{"formula": "AgNa4", "sg": "I41/a, #88", "xc": "r2SCAN", "nearest neighbours (Na–Ag) [Å]": 3.04}
{"formula": "niobium carbide (NbC)", "sg": "P63/mmc, #194", "xc": "r2SCAN", "nearest neighbours (Nb–C) [Å]": 2.22}
{"formula": "Al4NiGdGe2", "sg": "R-3m, #166", "xc": "r2SCAN", "nearest neighbours (Ni–Al) [Å]": 2.38, "nearest neighbours (Al–Ge) [Å]": 2.56, "nearest neighbours (Gd–Ge) [Å]": 2.95}
{"formula": "BiAuBa2", "sg": "Fm-3m, #225", "xc": "r2SCAN+rVV10", "nearest neighbours (Ba–Au) [Å]": 3.58, "nearest neighbours (Ba–Bi) [Å]": 3.58}
{"formula": "PdMgY4", "sg": "F-43m, #216", "xc": "r2SCAN", "nearest neighbours (Y–Pd) [Å]": 2.87, "nearest neighbours (Mg–Mg) [Å]": 3.12, "nearest neighbours (Y–Mg) [Å]": 3.36}
{"formula": "Cs3CeAc2Te6", "sg": "C2/m", "xc": "r2SCAN+rVV10", "nearest neighbours (Ce–Te) [Å]": 3.24, "nearest neighbours (Ac–Te) [Å]": 3.34, "nearest neighbours (Cs–Te) [Å]": 3.81}
{"formula": "Ga3InLa4", "sg": "R-3m, #166", "xc": "r2SCAN", "nearest neighbours (La–Ga) [Å]": 3.18, "nearest neighbours (La–In) [Å]": 3.35}
{"formula": "FrYC2O6", "sg": "C2/c, #15", "xc": "r2SCAN", "nearest neighbours (C–O) [Å]": 1.27, "nearest neighbours (Y–O) [Å]": 2.32, "nearest neighbours (Fr–O) [Å]": 3.04}
{"formula": "La2Pd4GaP3", "sg": "P-4m2", "xc": "r2SCAN", "nearest neighbours (Pd–P) [Å]": 2.40, "nearest neighbours (Pd–Ga) [Å]": 2.49, "nearest neighbours (La–P) [Å]": 3.21}
{"formula": "RuCrCuO6", "sg": "P-31c, #163", "xc": "r2SCAN", "nearest neighbours (Cr–O) [Å]": 1.88, "nearest neighbours (Ru–O) [Å]": 1.93, "nearest neighbours (Cu–O) [Å]": 2.05}
{"formula": "InY2Na3O6", "sg": "C2/m, #12", "xc": "r2SCAN", "nearest neighbours (In–O) [Å]": 2.23, "nearest neighbours (Y–O) [Å]": 2.28, "nearest neighbours (Na–O) [Å]": 2.44}
{"formula": "SrFeCoGe2", "sg": "I-4m2", "xc": "r2SCAN", "nearest neighbours (Co–Ge) [Å]": 2.40, "nearest neighbours (Fe–Ge) [Å]": 2.40, "nearest neighbours (Sr–Ge) [Å]": 3.29}
{"formula": "LaSe2Br2", "sg": "P-1, #2", "xc": "r2SCAN+rVV10", "nearest neighbours (Se–Se) [Å]": 2.26, "nearest neighbours (La–Br) [Å]": 2.99}
{"formula": "Y2RhGa3", "sg": "P63/mmc", "xc": "r2SCAN", "nearest neighbours (Rh–Ga) [Å]": 2.66, "nearest neighbours (Y–Ga) [Å]": 3.05}
{"formula": "Ni3Sc2Sr", "sg": "P4/mmm, #123", "xc": "r2SCAN", "nearest neighbours (Sc–Ni) [Å]": 2.63, "nearest neighbours (Sr–Ni) [Å]": 3.22}
{"formula": "EuMnO3", "sg": "Pnma", "xc": "r2SCAN+U", "nearest neighbours (Mn–O) [Å]": 1.96, "nearest neighbours (Eu–O) [Å]": 2.38}
{"formula": "Co4NdB4", "sg": "P42/n, #86", "xc": "r2SCAN", "nearest neighbours (B–B) [Å]": 1.79, "nearest neighbours (Co–B) [Å]": 1.98, "nearest neighbours (Nd–B) [Å]": 2.80}
{"formula": "Al4ZnPd3Ca2", "sg": "P-4m2, #115", "xc": "r2SCAN", "nearest neighbours (Pd–Al) [Å]": 2.48, "nearest neighbours (Zn–Al) [Å]": 2.53, "nearest neighbours (Ca–Al) [Å]": 3.27}
{"formula": "Co9Nb2Sc", "sg": "R-3m, #166", "xc": "r2SCAN", "nearest neighbours (Co–Co) [Å]": 2.37, "nearest neighbours (Sc–Co) [Å]": 2.75, "nearest neighbours (Nb–Co) [Å]": 2.76}
{"formula": "UTl2Te2O8", "sg": "P-1, #2", "xc": "r2SCAN", "nearest neighbours (U–O) [Å]": 1.82, "nearest neighbours (Te–O) [Å]": 1.86, "nearest neighbours (Tl–O) [Å]": 2.50}
{"formula": "Mg2TlCs2F7", "sg": "I4/mmm, #139", "xc": "r2SCAN", "nearest neighbours (Mg–F) [Å]": 1.98, "nearest neighbours (Tl–F) [Å]": 2.90, "nearest neighbours (Cs–F) [Å]": 2.94}
{"formula": "Na2PbPuTe4", "sg": "P2/m", "xc": "r2SCAN+rVV10", "nearest neighbours (Pu–Te) [Å]": 3.04, "nearest neighbours (Na–Te) [Å]": 3.18, "nearest neighbours (Pb–Te) [Å]": 3.20}
{"formula": "TlCrSe2O8", "sg": "P-3, #147", "xc": "r2SCAN", "nearest neighbours (Se–O) [Å]": 1.62, "nearest neighbours (Cr–O) [Å]": 1.97, "nearest neighbours (Tl–O) [Å]": 3.00}
{"formula": "Sc2Mg3Ag", "sg": "Pmm2", "xc": "r2SCAN", "nearest neighbours (Mg–Ag) [Å]": 2.78, "nearest neighbours (Mg–Mg) [Å]": 2.85, "nearest neighbours (Sc–Ag) [Å]": 3.11, "nearest neighbours (Sc–Mg) [Å]": 3.12}
{"formula": "ScNaKF5", "sg": "C2/c, #15", "xc": "r2SCAN", "nearest neighbours (Sc–F) [Å]": 2.00, "nearest neighbours (Na–F) [Å]": 2.15, "nearest neighbours (K–F) [Å]": 2.71}
{"formula": "TiAg2Fr2Se4", "sg": "C222, #21", "xc": "r2SCAN+rVV10", "nearest neighbours (Ti–Se) [Å]": 2.42, "nearest neighbours (Ag–Se) [Å]": 2.64, "nearest neighbours (Fr–Se) [Å]": 3.66}
{"formula": "AuO2Cl", "sg": "C2/c, #15", "xc": "r2SCAN+rVV10", "nearest neighbours (O–O) [Å]": 1.21, "nearest neighbours (Au–Cl) [Å]": 2.36}
{"formula": "Mg2LaGeN", "sg": "Cmcm, #63", "xc": "r2SCAN", "nearest neighbours (Mg–N) [Å]": 2.03, "nearest neighbours (Mg–Ge) [Å]": 2.65, "nearest neighbours (La–N) [Å]": 2.80}
{"formula": "CaLa2Ni6Pt3", "sg": "R-3m", "xc": "r2SCAN", "nearest neighbours (Ni–Pt) [Å]": 2.53, "nearest neighbours (La–Ni) [Å]": 2.91, "nearest neighbours (Ca–Pt) [Å]": 2.95}
{"formula": "Au6CuMg5", "sg": "Immm, #71", "xc": "r2SCAN", "nearest neighbours (Cu–Au) [Å]": 2.71, "nearest neighbours (Mg–Au) [Å]": 2.77}
{"formula": "Zn3Au4MgY2", "sg": "P-4m2, #115", "xc": "r2SCAN", "nearest neighbours (Au–Zn) [Å]": 2.50, "nearest neighbours (Mg–Au) [Å]": 2.69, "nearest neighbours (Y–Zn) [Å]": 3.17}
{"formula": "Bi2CaLi4", "sg": "R-3m, #166", "xc": "r2SCAN", "nearest neighbours (Li–Bi) [Å]": 2.76, "nearest neighbours (Li–Ca) [Å]": 3.37}